LDA run on Cd2Li2PSb (R3m, no. 160) finished: volume = 20.7 Å³ per atom
PET-OMAD-S (machine-learned potential) run on SnGe3 (R3m, no. 160), +1% (0001) biaxial strain finished: volume = 26.1 Å³ per atom